Q: What does PET-MAD-S 1.6 (machine-learned potential) give for VMo3Te4S4 (Pm) (remark: doubtful: it includes the strain energy of another functional's geometry)?
A: The energy of mixing from VMo3Te8 and VMo3S8 in the Pm structure is -12.10 meV/atom.